{"formula": "carbon", "sg": "Fd-3m", "case": "As_C-As_C pair", "xc": "HSE06", "remark": "As_C–As_C(-2) is lower with its parts further apart; shallow levels aren't counted", "lowest stable charge [e]": -2}